LaHCl2 [R3m] by rVV10 → volume 22.8 A^3/atom